ZrWMo₂S₈ (zirconium tungsten molybdenum sulfide) (space group P-6m2, #187), neutral missing Mo atom, calculated in a cell of 36 atoms by GFN1-xTB (tight binding) (remark: doubtful: it relaxed to a cell whose proportions differ from the given one's by over 8%) => near-Fermi-level density of states (DOS, window half-width ≈ 0.4 eV) 0.279 states/eV per atom
CuCoNiS₄ (copper cobalt nickel sulfide) (space group Imma, #74), neutral Ni antisite on the S site (next to 1 Co, 1 Cu and 2 Ni), relative to the pure elements, supercell of 28 atoms by PBEsol => formation energy E_f 2.28 eV
Ga₃Al₃NAs₅ (space group Pm, #6), neutral Ga antisite on the Al site (next to 1 N), relative to the pure elements, supercell of 24 atoms by r2SCAN+D3(BJ) => formation energy E_f 0.68 eV
Nb-Au compound Nb₈Au (space group I4/mmm, #139), (1 1 0) surface, slab thickness = 20.5 Å by r2SCAN => calculated bandgap 0.00 eV
Ru₂Si (ruthenium silicide) (space group Pnma, #62), Pd substitutional on Ru (site 2 of 2), on 1 of 16 sublattice sites by r2SCAN+rVV10 => near-Fermi-level density of states (DOS, window half-width ≈ 0.4 eV) 0.707 states/eV per atom
dinickel silicide (space group P4/nmm, #129), (1 0 0) surface, slab thickness = 11.9 Å by LDA (remark: doubtful: it includes the strain energy of another functional's geometry) => surface energy σ 2.24 J/m2
Ba5Sr4Ca4 (space group P-1), Mg substituting for Sr, 1 in 8 by vdW-DF2 (remark: doubtful: it includes the strain energy of another functional's geometry) => substitution energy E_sub 0.04 eV
Cd₂ZnS₂Te (space group P3m1, #156), (11-20) surface, slab thickness = 6.2 Å by r2SCAN => electron affinity (EA) 3.79 eV